Within RPBE ΔSCF on r2SCAN+rVV10 geometries, a C atom (in C8H20N2Si; bonded to N and 3 C; C-N 1.51 Å, C-C 1.52 to 1.53 Å) of reacted SiH2(NHtBu)2 (split into C8H21N2Si (on Ru) and H (on Ru)) on bare (0001)-oriented ruthenium surface (at a coverage of 0.63/nm²) (remark: its lab check passed, but had no case like this; other products may be lower) is found to have a core-level C 1s binding energy (from the Fermi level, calibrated to one measured line) of 286.03 eV.